Simulation summary

1. RbPbRhF6 [F-43m, no. 216]: PBEsol electron effective mass 0.78 m₀
2. RbF [R3m, no. 160]: r2SCAN+D3(BJ)-ATM electron effective mass 0.49 m₀
3. sigma-Ni2P2O7 [P21/c, no. 14]: PBEsol (remark: not the ground state) electron effective mass 2.37 m₀
4. kyanite (Al2SiO5), under biaxial strain of -3.6% in the (100) plane: r2SCAN electron effective mass 0.43 m₀
5. CaMn3SiGe3O12 [R-3, no. 148]: PBEsol+SOC (remark: not the ground state) electron effective mass 0.38 m₀
6. RbOsF6 [R-3m, no. 166]: LAK electron effective mass 5.21 m₀
7. Cd2Mg3S3Se2 [Imm2], +0.8% biaxial strain in the (010) plane: PBEsol electron effective mass 0.18 m₀
8. YGaAl2N4 [C2/m, no. 12]: r2SCAN+rVV10 electron effective mass 0.47 m₀
9. In3Sc2N5 [C2/m, no. 12]: AK13 electron effective mass 0.23 m₀
10. TeO3 [Ama2, no. 40]: LMBJ electron effective mass 0.84 m₀
11. MgB2GeO6 [R-3], +1.5% shear strain between [1-100] and [0001]: TPSS (remark: doubtful) electron effective mass 1.07 m₀
12. AgC4N3 [Ima2], +1.6% biaxial strain in the (010) plane: rev-vdW-DF2 (remark: doubtful) electron effective mass 4.29 m₀
13. C14H10P4 [P-1, no. 2]: r2SCAN+D3(BJ) electron effective mass 1.08 m₀
14. CsRbWO4 [I-4, no. 82], lattice parameters set to CsRbOsO4 values: r2SCAN+rVV10 electron effective mass 0.66 m₀
15. NaNbO3 [Pm-3m, no. 221]: r2SCAN+D3(BJ) (remark: doubtful) electron effective mass 0.42 m₀
16. ScSb3Se4Te2, 2D form, +1% in-plane uniaxial strain perpendicular to the shortest lattice vector: r2SCAN electron effective mass 0.21 m₀
17. GeC [R3m, no. 160]: r2SCAN electron effective mass 0.37 m₀
18. CsLaS2 [R-3m], +1.6% biaxial strain in the (11-20) plane, other dimensions held: r2SCAN (remark: doubtful) electron effective mass 0.59 m₀
19. Ge2S3H2 [R-3, no. 148], under biaxial strain of -1.5% in the (0001) plane: rev-vdW-DF2 electron effective mass 0.69 m₀
20. HfSn3S8 [P3m1, no. 156], lattice parameters set to TiSn3S8 values: r2SCAN+D3(BJ) electron effective mass 0.49 m₀
21. SrCaO4 [C2/m, no. 12]: PBEsol+D3(BJ) (remark: doubtful) electron effective mass 0.74 m₀
22. ZnSiN2 [R3m, no. 160]: PBEsol+D3(BJ) electron effective mass 0.24 m₀
23. CsCl-type SrSe [Pm-3m, no. 221]: PBEsol electron effective mass 0.39 m₀
24. Mg3N2 [P-3m1], +1.5% biaxial strain in the (11-20) plane: mBJ electron effective mass 0.25 m₀
25. SnGe3O8 [C2/m, no. 12]: r2SCAN electron effective mass 0.24 m₀
26. C6H6N2O4S [Cc, no. 9]: GLLB-SC (remark: doubtful) electron effective mass 7.40 m₀
27. kesterite-type Cu2ZnSiS4, lattice parameters set to Cu2ZnGeS4 values: TASK electron effective mass 0.29 m₀
28. C4Br4S3 [P-1, no. 2], under biaxial strain of -0.75% in the (010) plane: HSE06+D3 (remark: doubtful) electron effective mass 1.81 m₀
29. AgCuBi2O2S2 [P-4m2]: v2-sregTM electron effective mass 0.27 m₀
30. HgPbZnCdS4 [Cm, no. 8]: PBEsol electron effective mass 0.29 m₀
31. TiZrO4 [C2/m, no. 12], uniaxially strained by +1.5% along [001]: v2-sregTM (remark: doubtful) electron effective mass 3.54 m₀
32. BaYAlO4 [I4mm, no. 107]: LDA+U+SOC electron effective mass 0.54 m₀